DFT results

crystal, system, functional, result
SiHI2(ads) on Mo5Si3(110) with Si termination, -, rev-vdW-DF2, shortest bond from adsorbate Si to surface Mo 2.44 Å; shortest bond from adsorbate H to surface Mo 1.83 Å; I-Si bond length within the adsorbate 2.50 Å; Si-H bond length within the adsorbate 1.64 Å
"SiH3SiH2SiH2 on PF3-covered, Si-terminated Mo3Si(110) (PF3 coverage 3.7 nm⁻²)", 1.35 nm² surface supercell, rev-vdW-DF2, shortest bond from adsorbate Si to surface Mo 2.56 Å; shortest bond from adsorbate Si to surface Si 2.52 Å; shortest bond from adsorbate H to surface Mo 1.76 Å; longest Si-H bond length within the adsorbate 1.84 Å; longest Si-Si bond length within the adsorbate 2.46 Å